Computed values

K1 Rb1 Te1 Zn1 [F4̄3m, No. 216] by RPA@r²SCAN (remark: doubtful: it includes the strain energy of another functional's geometry) → E_f -0.70 eV/atom
Al1 Ge1 S3 [P3̄1m, No. 162] by PET-OMAD-S+D3(BJ) (machine-learned potential) → E_f -0.79 eV/atom
As1 Ga4 N1 Sb2 [P3m1, No. 156] by r2SCAN meta-GGA → E_f -0.01 eV/atom
Np1 Pd2 Si2 [I4/mmm, No. 139] by DFT-LDA (remark: not the ground state) → E_f -0.50 eV/atom
Ca2Rh [Pnma] by PET-OMat-S (machine-learned potential) → E_f -0.31 eV/atom
Al2B4PAs5 [Cm] by HSE06 hybrid DFT (remark: doubtful: it includes the strain energy of another functional's geometry) → E_f -0.13 eV/atom
Hf1 S4 W1 [C2/m, No. 12] by DFT-LDA → E_f -1.33 eV/atom
Ag1 Na1 O4 P1 Tl1 [I4̄, No. 82] by r²SCAN+D3(BJ) (remark: doubtful: it includes the strain energy of another functional's geometry) → E_f -1.71 eV/atom
Mg4La4CdHg3In4 [P-43m] by GGA-PBEsol → E_f -0.45 eV/atom
ordered Sr₀.₈Ba₀.₂O [I4/m, No. 87] by AM05 (remark: doubtful: it includes the strain energy of another functional's geometry) → E_f -2.64 eV/atom
Al1 Fe1 Ga1 [I4mm, No. 107] by RPA@PBEsol (remark: doubtful: it includes the strain energy of another functional's geometry) → E_f -0.22 eV/atom
Li4Ba2SrCaBi4 [C2/m] by PBEsol+D3 (remark: doubtful: it includes the strain energy of another functional's geometry) → E_f -0.89 eV/atom